First-principles data

Calculations on Na2TlBO3 (space group #59) with r2SCAN meta-GGA yield a nearest neighbours (B–O) of 1.38 Å, a nearest neighbours (Na–O) of 2.31 Å and a nearest neighbours (Tl–O) of 2.69 Å.
Calculations on ZrP2O7 (space group P21/c) with r2SCAN meta-GGA yield a nearest neighbours (P–O) of 1.51 Å and a nearest neighbours (Zr–O) of 2.06 Å.
With r2SCAN meta-GGA, we obtain for Mg5Sb (space group #65) a nearest neighbours (Mg–Mg) of 3.11 Å and a nearest neighbours (Mg–Sb) of 3.11 Å.
Calculations on Ti11O18 (space group #1) with r²SCAN+U yield a nearest neighbours (Ti–O) of 1.80 Å.
With r2SCAN meta-GGA, we obtain for Er2Ni12As7 (space group P-6) a nearest neighbours (Ni–As) of 2.25 Å and a nearest neighbours (Er–As) of 2.94 Å.
With r²SCAN+rVV10, we obtain for C16H10CuF6N2O2 (space group #2) a nearest neighbours (H–C) of 1.08 Å, a nearest neighbours (C–O) of 1.29 Å, a nearest neighbours (C–F) of 1.34 Å, a nearest neighbours (N–C) of 1.34 Å and a nearest neighbours (Cu–O) of 1.91 Å.
Calculations on Y11Al2Ge8 (space group I4/mmm) with r2SCAN meta-GGA yield a nearest neighbours (Al–Al) of 2.65 Å, a nearest neighbours (Ge–Ge) of 2.76 Å and a nearest neighbours (Y–Ge) of 2.76 Å.
With r²SCAN+rVV10, we obtain for Nb3SBr6Cl (space group P3m1) a nearest neighbours (Nb–S) of 2.39 Å, a nearest neighbours (Nb–Br) of 2.55 Å and a nearest neighbours (Nb–Cl) of 2.71 Å.
With r2SCAN meta-GGA, we obtain for ScMgZr (space group #107) a nearest neighbours (Sc–Zr) of 3.12 Å and a nearest neighbours (Mg–Zr) of 3.21 Å.
With r2SCAN meta-GGA, we obtain for EuP6N12H4 (space group #42) a nearest neighbours (N–H) of 1.02 Å, a nearest neighbours (P–N) of 1.59 Å and a nearest neighbours (Eu–N) of 2.63 Å.
Calculations on Ti4TaMn5 (space group #123) with r2SCAN meta-GGA yield a nearest neighbours (Ti–Mn) of 2.58 Å and a nearest neighbours (Ta–Mn) of 2.63 Å.
With r²SCAN+rVV10, we obtain for TiP2H8Br6 (space group P-3m1) a nearest neighbours (P–H) of 1.40 Å and a nearest neighbours (Ti–Br) of 2.52 Å.
Calculations on C18H36N8O8S2 (space group #2) with r²SCAN+rVV10 yield a nearest neighbours (H–N) of 1.02 Å, a nearest neighbours (C–H) of 1.09 Å, a nearest neighbours (H–O) of 1.21 Å, a nearest neighbours (C–O) of 1.23 Å, a nearest neighbours (C–N) of 1.32 Å and a nearest neighbours (C–S) of 1.69 Å.
Calculations on LiTi2Cl6 (space group #12) with r²SCAN+U+rVV10 yield a nearest neighbours (Ti–Cl) of 2.45 Å and a nearest neighbours (Li–Cl) of 2.48 Å.
With r2SCAN meta-GGA, we obtain for Rb2Cu2US4 (space group C2/m) a nearest neighbours (Cu–S) of 2.32 Å, a nearest neighbours (U–S) of 2.71 Å and a nearest neighbours (Rb–S) of 3.32 Å.
Calculations on hafnium(IV) selenite (space group #14) with r2SCAN meta-GGA yield a nearest neighbours (Se–O) of 1.69 Å and a nearest neighbours (Hf–O) of 2.05 Å.
Calculations on NaTiSe2 (space group #166) with r2SCAN meta-GGA yield a nearest neighbours (Ti–Se) of 2.63 Å and a nearest neighbours (Na–Se) of 2.94 Å.
Calculations on Y6FeSe2 (space group #189) with r2SCAN meta-GGA yield a nearest neighbours (Y–Fe) of 2.81 Å and a nearest neighbours (Y–Se) of 3.11 Å.
With r2SCAN meta-GGA, we obtain for CaZrIr4 (space group #216) a nearest neighbours (Ir–Ir) of 2.63 Å, a nearest neighbours (Ca–Ir) of 3.08 Å and a nearest neighbours (Zr–Ir) of 3.09 Å.
Calculations on ZrV5P3 (space group #11) with r2SCAN meta-GGA yield a nearest neighbours (V–P) of 2.36 Å and a nearest neighbours (Zr–P) of 2.73 Å.
Calculations on AgMn4O8 (space group #87) with r²SCAN+U yield a nearest neighbours (Mn–O) of 1.88 Å and a nearest neighbours (Ag–O) of 2.43 Å.
Calculations on dicalcium iron hexahydride (space group #225) with r2SCAN meta-GGA yield a nearest neighbours (Fe–H) of 1.59 Å and a nearest neighbours (Ca–H) of 2.47 Å.
Calculations on CaBi2O4 (space group Pnma) with r2SCAN meta-GGA yield a nearest neighbours (Bi–O) of 2.16 Å and a nearest neighbours (Ca–O) of 2.43 Å.
Calculations on CrSiAsO (space group Pmc21) with r2SCAN meta-GGA yield a nearest neighbours (Si–O) of 1.63 Å, a nearest neighbours (Cr–O) of 1.97 Å and a nearest neighbours (Si–As) of 2.30 Å.